compound, symmetry, functional, "constant-volume specific heat (Cv, 298 K) [J/g·K]"
tetragonal CsAgCl2, -, r2SCAN+rVV10, 0.312
indium sesquiselenide (In2Se3), Imm2, r2SCAN+rVV10, 0.256